Calculated properties

Si: the Si(001) surface with 2 Ge and 3 H added, structure 1ad580 by PBEsol → ΔE vs. initial structure 0.02 eV
HfO2: monoclinic HfO2 with 1 Ag, 1 F and 1 H added, in charge state +2, structure 6c94d6 by PBEsol → ΔE vs. initial structure -1.31 eV
SiC: 4H-SiC with 1 Al and 2 C added, and 2 Si removed, in charge state −1, structure 0f422b by PBEsol → ΔE vs. initial structure -4.18 eV